Simulation summary

We ran r²SCAN on an O atom (bonded to 3 In at 2.05 to 2.20 Å) in amorphous InGaZnO4 (cooled at 3 K/ps) (defect-free, quenched sample 3) (remark: such values missed their lab check; a learned potential made the glass) and found that its quadrupole coupling C_Q of ¹⁷O is 3.37 MHz and its field-gradient asymmetry η is 0.68.
We ran LAK on r²SCAN geometries on an O atom (bonded to 4 In; 2.93 Å from the defect) at interstitial H (charge -1; as a hydroxyl; nearest metals In at 2.6 Å, In at 2.7 Å, In at 2.7 Å, Zn at 2.9 Å and Zn at 3.1 Å) in amorphous ternary oxide containing indium and zinc in a mole ratio of 1 to 1 (remark: such values missed their lab check; a learned potential made the glass; metals trap two of the electrons, and in HSE06 such forms are almost never as stable as charge +1; includes a lasting rearrangement of the glass) and found that its quadrupole coupling C_Q of ¹⁷O is -0.64 MHz.
When an O atom (bonded to 4 In; 3.14 Å from the defect) at an O vacancy (charge +2; the missing O was bonded to 4 In; nearest metals In at 2.3 Å, In at 2.4 Å, In at 2.4 Å, In at 2.8 Å and In at 3.4 Å) in amorphous In-Ga-Zn-O (In:Ga:Zn = 10:1:1) is calculated with HSE06 on r²SCAN geometries (remark: such values missed their lab check; a learned potential made the glass), the quadrupole coupling C_Q of ¹⁷O is -2.20 MHz.
We ran HSE06 on r²SCAN geometries on an O atom (bonded to 1 In and 3 Zn; 2.74 Å from the defect) at interstitial H (charge -1; as a hydroxyl; nearest metals Zn at 2.4 Å, Zn at 2.5 Å, Zn at 2.5 Å, Ga at 2.7 Å and In at 2.8 Å) in amorphous In-Ga-Zn-O (In:Ga:Zn = 5:1:6) (remark: such values missed their lab check; a learned potential made the glass; it may ionize in a larger cell; metals trap two of the electrons, and in HSE06 such forms are almost never as stable as charge +1; includes a lasting rearrangement of the glass) and found that its quadrupole coupling C_Q of ¹⁷O is -2.17 MHz.
When an O atom (bonded to 1 In and 2 Zn; 3.48 Å from the defect) at an O vacancy (charge 0; the missing O was bonded to 3 In; nearest metals In at 1.6 Å, In at 2.0 Å, In at 2.2 Å, Ga at 3.0 Å and Zn at 3.2 Å) in amorphous In-Ga-Zn-O (In:Ga:Zn = 4:2:3) is calculated with r²SCAN (remark: such values missed their lab check; a learned potential made the glass), the quadrupole coupling C_Q of ¹⁷O is 4.50 MHz and the field-gradient asymmetry η is 0.36.